| formula | system | method | transition-state Bader charge of the reacting W atom [e] | transition-state Bader charge of the reacting C atom [e] | transition-state Bader charge of the reacting H atom [e] |
|---|---|---|---|---|---|
| bare W(110) surface | reaction Hf(OtBu)4 → C16H35HfO4* + H* (by C-H scission; Hf(OtBu)4 = tetrakis(tert-butoxo)hafnium) at a full inhibitor layer of butanethiol (bound by BuSH → C4H9* + S* + ½ H2; 2.7 per nm²), less one molecule per cell,, supercell area of 1.48 nm² | r2SCAN+rVV10 | 0.28 | -0.26 | -0.13 |